| Compound | Symmetry | Case | Method | Remark | Result |
|---|---|---|---|---|---|
| SrIrTeO6 | P312 | 193Ir Mössbauer spectrum | r2SCAN meta-GGA | - | electric quadrupole splitting at the iridium nucleus -4.82 mm/s; Vzz(Ir) -30.8 ×10²¹ V/m²; electric field gradient asymmetry η at the iridium nucleus 0.31 |
| monoclinic Cu2SiS3 | Cc | neutral Si vacancy, Si-rich | r2SCAN meta-GGA | - | unrelaxed defect formation energy 3.65 eV |
| Ti3NbMn2 | P4/mmm | - | r2SCAN meta-GGA | - | mean spins by Hirshfeld partitioning (Mn) 1.27 μB |
| amorphous Fe83P12Co5 | - | - | r2SCAN meta-GGA | a learned potential made the glass | modulus of elasticity in tension 120.431 GPa |
| C5H5AuClOP | Fdd2 | 197Au Mössbauer spectrum | r2SCAN+rVV10 | - | electric quadrupole splitting at the gold nucleus -5.37 mm/s; Vzz(Au) -50.5 ×10²¹ V/m²; electric field gradient asymmetry η at the gold nucleus 0.10 |
| α-quartz SiO2 | - | defect pair of a nitrogen atom occupying an oxygen lattice site and a vacancy on the oxygen sublattice | HSE06 hybrid DFT | N_O–v_O(+1) is lower with its parts further apart | transition level ε(+1/−1) measured from the VBM 3.78 eV; transition level ε(+1/−1) measured down from the CBM 4.03 eV |
| BaCaLa2Ir | P4/mmm | - | r2SCAN meta-GGA | - | Vzz(La) -9.30 ×10²¹ V/m²; electric field gradient asymmetry η at the lanthanum nucleus 0.43; absolute value of eQV_zz/h at the lanthanum nucleus 46.3 MHz; highest NQR transition frequency for La 9.73 MHz |
| Ag6HgF12 | R-3 | - | r2SCAN meta-GGA | - | electric field gradient asymmetry η at the silver nucleus 0.43; Vzz(Hg) 8.13 ×10²¹ V/m²; electric field gradient asymmetry η at the mercury nucleus 0.00; absolute value of eQV_zz/h at the mercury nucleus 76.1 MHz; highest NQR transition frequency for Hg 38.1 MHz |
| SrY3Fe | Pm-3m | - | r2SCAN meta-GGA | - | mean spins by Hirshfeld partitioning (Fe) 1.42 μB |
| P-43m Cu3VS4(110) on Pnma LaCrO3(001) | - | - | r2SCAN+rVV10 | - | work of separation (WoS) 0.93 J/m^2; interface dipole 1.36 eV |
| Hf2ON2 | I4/mmm | carbon atom occupying a nitrogen lattice site, in the growth that favours it most | r2SCAN with HSE06 band edges | - | defect formation energy ΔHD,q (q = +2, EF = EV) 2.31 eV; defect formation energy ΔHD,q (q = 0, EF = EV) 2.94 eV; defect formation energy ΔHD,q (q = -1, EF = EV) 3.96 eV |
| RbZn(HSeO3)2Cl | P2/c | at 300 K | r2SCAN meta-GGA | - | lattice thermal conductivity along the b axis within a single 100 nm grain 0.54 W/m·K |
| MnCrVS4 | Cm | - | r2SCAN meta-GGA | - | RMS atomic displacement (Mn, a axis, 298 K) 0.086 angstrom; rms displacement u_rms of Mn along [010] at T = 298 K 0.093 angstrom; r.m.s. amplitude of thermal vibration of Mn along the c-axis at T = 298 K 0.082 angstrom; RMS atomic displacement (Cr, a axis, 298 K) 0.076 angstrom; rms displacement u_rms of Cr along [010] at T = 298 K 0.076 angstrom; r.m.s. amplitude of thermal vibration of Cr along the c-axis at T = 298 K 0.072 angstrom |
| K2RuF8 | C2/m | - | r2SCAN meta-GGA | - | magnetization M 0.00 μB/atom |
| FeRuAl2 | I4/mmm | - | r2SCAN meta-GGA | - | D(EF) 0.65 per eV per atom |
| LaSb3O9 | Cmcm | tungsten atom occupying an antimony lattice site, site 8f at 0 0.38 0.59 | r2SCAN with HSE06 band edges | further charges may be stable | transition level ε(+1/0) measured from the VBM 3.16 eV; transition level ε(+1/0) measured down from the CBM 0.35 eV |
| Ti5NbPt2 | P-4m2 | - | r2SCAN meta-GGA | - | Vzz(Pt) 3.02 ×10²¹ V/m²; electric field gradient asymmetry η at the platinum nucleus 0.39 |
| Ruddlesden–Popper NaNdTiO4 | P4/nmm | antisite neodymium on the sodium sublattice | DD-RSH-CAM | further charges may be stable; The perfect crystal gains by a distortion that a defect or a carrier set off in another calculation, so it is probably unstable at 0 K, and these numbers are for the undistorted form; 4f levels left out | transition level ε(+2/+1) measured down from the CBM 0.69 eV |
| melt-quenched amorphous Te44Sb39Ge17 | - | - | r2SCAN with HSE06's shift | a learned potential made the glass; this method failed a lab check: Tauc gap, between like materials | calculated Tauc band gap 0.412 eV |
| BaRuO4F | P-1 | - | r2SCAN shifted to the HSE06 gap | - | calculated onset–gap separation (E_onset − E_gap) 0.08 eV; photon energy at which the direct absorption coefficient reaches 10 μm⁻¹ 2.52 eV; α at 589 nm (direct transitions only) 0.19 per μm; ideal solar cell efficiency for a 0.5 μm thick absorber with direct absorption only 14.5 % |
| Os(0001) on LaScO3(010) (orthorhombic perovskite structure) | - | - | r2SCAN+rVV10 with HSE06 band edges | - | n-type Schottky barrier height 3.19 eV |
| Ga2TeSeS | Cc | - | r2SCAN+rVV10 | - | Ga RMS displacement per axis at 298 K 0.110 angstrom; Se RMS displacement per axis at 298 K 0.136 angstrom; S RMS displacement per axis at 298 K 0.107 angstrom |
| BaAl(BO3)F2 | P-62c | lanthanum atom occupying a barium lattice site, in the growth that favours it most | r2SCAN with HSE06 band edges | further charges may be stable | defect formation energy ΔHD,q (q = +1, EF = EV) -3.99 eV; defect formation energy ΔHD,q (q = 0, EF = EV) 3.21 eV; defect formation energy ΔHD,q (q = -1, EF = EV) 10.28 eV; defect formation energy ΔHD,q (q = -2, EF = EV) 18.16 eV; defect formation energy ΔHD,q (q = -3, EF = EV) 25.98 eV |
| Rb2KHg3F12 | P-1 | - | r2SCAN meta-GGA | - | F 2p PDOS per atom integrated over occupied states 5.6; centre of gravity of the occupied F 2p states with respect to the top of the valence band -2.57 eV |